Simulation summary

With DFT-LDA, we obtain for the neutral aluminum self-interstitial in In2Al2PAs3 [Amm2] (32-atom simulation cell, with respect to the elemental phases) (remark: doubtful: it includes the strain energy of another functional's geometry) an E_form of 2.82 eV.
With HSE, we obtain for a neutral phosphorus monovacancy in Ba4SnP [P4/mmm] (24-atom simulation cell, with respect to the elemental phases) (remark: doubtful: it includes the strain energy of another functional's geometry) an E_form of 3.38 eV.
With r2SCAN+SOC, we obtain for a neutral calcium monovacancy in BaCaN4 [C2] (24-atom simulation cell, with respect to the elemental phases) (remark: doubtful: it includes the strain energy of another functional's geometry) an E_form of 3.02 eV.
With PET-OMat-S (machine-learned potential), we obtain for neutral antisite tungsten on the molybdenum sublattice in W3Mo [P4/mmm] (W-rich environment, 32 atoms per supercell) an E_form of 0.00 eV.
Calculations on a neutral iron monovacancy (site 4 of 4) in Fe4Co5Ni7 [P2/m] (32-atom simulation cell, with respect to the elemental phases) with HSE (remark: doubtful: it includes the strain energy of another functional's geometry) yield an E_form of 2.23 eV.
Calculations on a neutral Sr vacancy (next to 2 Ga and 5 Pt) in Sr4Pt3Ga [Pmm2] (32-atom cell, from the pure elements) with PET-OMat-S (machine-learned potential) yield an E_form of 1.77 eV.
Calculations on neutral antisite scandium on the gold sublattice in ScAu4Zn3 [P4/mmm] (32-atom simulation cell, with respect to the elemental phases) with GGA-PBEsol yield an E_form of -0.08 eV.
Calculations on a neutral Sc-on-Sr antisite in Sr2ScTiO6 [C2/m] (30-atom cell, from the pure elements) with HSE (remark: doubtful: it includes the strain energy of another functional's geometry) yield an E_form of -3.81 eV.
Calculations on neutral antisite iron on the cobalt sublattice in FeCoNi2 [P-3m1] (36-atom simulation cell, with respect to the elemental phases) with r²SCAN yield an E_form of -0.17 eV.
With r²SCAN, we obtain for neutral antisite gallium on the calcium sublattice in CaPtGa [P-6m2] (36-atom simulation cell, with respect to the elemental phases) an E_form of 1.78 eV.
With HSE, we obtain for neutral antisite hafnium on the magnesium sublattice in MgHfPtZn [F-43m] (32-atom simulation cell, with respect to the elemental phases) (remark: doubtful: it includes the strain energy of another functional's geometry) an E_form of 0.19 eV.
Calculations on a neutral helium interstitial defect in Hf6InN [R-3] (32-atom simulation cell, with respect to the elemental phases) with OFR2 (remark: doubtful: it includes the strain energy of another functional's geometry) yield an E_form of 2.77 eV.
Calculations on a neutral copper monovacancy in Ti5Cu2Al3 [P-1] (30-atom simulation cell, with respect to the elemental phases) with GGA-PBEsol yield an E_form of 1.97 eV.
With DFT-LDA, we obtain for a neutral phosphorus monovacancy in Hf4GePN2 [P-6m2] (32-atom simulation cell, with respect to the elemental phases) (remark: doubtful: it includes the strain energy of another functional's geometry) an E_form of 3.67 eV.
Calculations on a neutral indium monovacancy (site 4 of 5) in Au3In5Sn [P3m1] (36-atom simulation cell, with respect to the elemental phases) with optB88-vdW (remark: doubtful: it includes the strain energy of another functional's geometry) yield an E_form of 0.62 eV.
With mBEEF, we obtain for a neutral tellurium monovacancy (site 1 of 7) in Be2Hg5Te7 [Cm] (42-atom simulation cell, with respect to the elemental phases) (remark: doubtful: it includes the strain energy of another functional's geometry) an E_form of 1.49 eV.
Calculations on a neutral scandium monovacancy (next to 4 Hf, 4 Mg and 4 Sc) in Mg3Sc4Hf [P4/mmm] (32-atom simulation cell, with respect to the elemental phases) with PET-OMAD-S (machine-learned potential) yield an E_form of 1.84 eV.
With GGA-PBEsol, we obtain for a neutral Bi-on-Li antisite (site 2 of 2) in Li2AgBiCl6 [R3] (30-atom cell, from the pure elements) an E_form of 3.62 eV.
Calculations on neutral antisite lanthanum on the magnesium sublattice in Mg2LaPt2 [P4/mmm] (30-atom simulation cell, with respect to the elemental phases) with r²SCAN yield an E_form of 0.99 eV.
Calculations on a neutral Ir-on-W antisite (site 1 of 3) in W4IrCuAl10 [P4/mmm] (32-atom cell, from the pure elements) with GGA-PBEsol yield an E_form of -1.08 eV.
Calculations on a neutral Cu-on-Rh antisite (4-fold site) in Sc2Rh5CuB2 [P4/mbm] (40-atom cell, from the pure elements) with DFT-LDA (remark: doubtful: it includes the strain energy of another functional's geometry) yield an E_form of 1.20 eV.
With PET-OMat-S (machine-learned potential), we obtain for a neutral molybdenum monovacancy in V2MoSi [Ama2] (32-atom simulation cell, with respect to the elemental phases) an E_form of 2.71 eV.
With HSE06+D3(BJ), we obtain for a neutral sulfur monovacancy (next to 3 Pt) in IrPt2S6 [C2/m] (27-atom simulation cell, with respect to the elemental phases) (remark: doubtful: it includes the strain energy of another functional's geometry) an E_form of 2.02 eV.
With r2SCAN+SOC, we obtain for a neutral gold monovacancy in Sc4AuAg2In [R-3m] (32-atom simulation cell, with respect to the elemental phases) (remark: doubtful: it includes the strain energy of another functional's geometry) an E_form of 2.90 eV.